Formula & Space group & Functional & Result \\
\hline
TiBa₃O₅ & P4̄3m & MS2 & electron effective mass 0.45 m_e \\
CoRu₄WNb₂ & C2/m & DFT (PBEsol) & volume 14.2 Å³/atom \\